Computed values

Q: What does a search for hops corrected in HSE06 (with a learned potential, which alone relaxed some or all structures) give for Sr<sub>2</sub>Si<sub>5</sub>N<sub>8</sub> in No. 31 (ion: Cu, by: interstitial, directions: 1) (remark: here with no correction for the supercell's size)?
A: The HSE06 diffusion barrier for interstitial copper along the most favourable path is 0.98 eV.

Q: What does HSE06 (on a learned potential's structures, which DFT didn't relax again where its forces were small, with any size correction from that potential's own relaxations, and in HSE06's lattice) give for Mn<sub>3</sub>As<sub>2</sub>O<sub>8</sub> in No. 14 (remark: here with no correction for the supercell's size)?
A: The HSE06 diffusion barrier for interstitial copper along the most favourable path is 1.14 eV.

Q: What does HSE06 (on a learned potential's structures, which DFT didn't relax again where its forces were small, with any size correction from that potential's own relaxations, and in HSE06's lattice) give for V<sub>2</sub>Mg<sub>3</sub>O<sub>8</sub> in No. 64 (ion: Cu, by: interstitial, directions: 1)?
A: The HSE06 diffusion barrier for interstitial copper along the most favourable path is 0.79 eV.

Task: estimate the HSE06 (on a learned potential's structures, which DFT didn't relax again where its forces were small, with any size correction from that potential's own relaxations, and in HSE06's lattice) result for VScO<sub>3</sub> in No. 148 (ion: Cu, by: interstitial, directions: 1).
Answer: HSE06 diffusion barrier for interstitial copper along the most favourable path 1.16 eV

Task: estimate the a search for hops corrected in HSE06 (with a learned potential, which alone relaxed some or all structures) result for β-TiAl<sub>2</sub>O<sub>5</sub> in No. 63 (ion: Cu, by: interstitial, directions: 1).
Answer: HSE06 diffusion barrier for interstitial copper along the most favourable path 1.12 eV

Task: estimate the a search for hops corrected in HSE06 (with a learned potential, which alone relaxed some or all structures) result for Sm2Zr2O7 in Fd-3m (ion: Cu, by: interstitial, directions: 1).
Answer: HSE06 diffusion barrier for interstitial copper along the most favourable path 1.39 eV

Q: What does a search for hops corrected in HSE06 (with a learned potential, which alone relaxed some or all structures) give for LiTaB<sub>2</sub>O<sub>6</sub> in No. 148 (ion: Cu, by: interstitial, directions: 1)?
A: The HSE06 diffusion barrier for interstitial copper along the most favourable path is 0.78 eV.

Q: What does a search for hops corrected in HSE06 (with a learned potential, which alone relaxed some or all structures) give for Sc<sub>2</sub>Pt<sub>2</sub>O<sub>7</sub> in No. 227 (ion: Cu, by: interstitial, directions: 1)?
A: The HSE06 diffusion barrier for interstitial copper along the most favourable path is 2.17 eV.

Task: estimate the a search for hops corrected in HSE06 (with a learned potential, which alone relaxed some or all structures) result for Y2Ru2O7 in Fd-3m.
Answer: HSE06 diffusion barrier for interstitial copper along the most favourable path 2.16 eV

Task: estimate the HSE06 (on a learned potential's structures, which DFT didn't relax again where its forces were small, with any size correction from that potential's own relaxations, and in HSE06's lattice) result for Mg6TiO8 in Cmcm (ion: Cu, by: interstitial, directions: 1).
Answer: HSE06 diffusion barrier for interstitial copper along the most favourable path 4.85 eV

Q: What does HSE06 (on a learned potential's structures, which DFT didn't relax again where its forces were small, with any size correction from that potential's own relaxations, and in HSE06's lattice) give for Ti<sub>3</sub>Sr<sub>4</sub>O<sub>10</sub> in No. 139?
A: The HSE06 diffusion barrier for interstitial copper along the most favourable path is 0.15 eV.

Task: estimate the a search for hops corrected in HSE06 (with a learned potential, which alone relaxed some or all structures) result for monoclinic Dy<sub>2</sub>O<sub>3</sub> (remark: here with no correction for the supercell's size).
Answer: HSE06 diffusion barrier for interstitial copper along the most favourable path 0.32 eV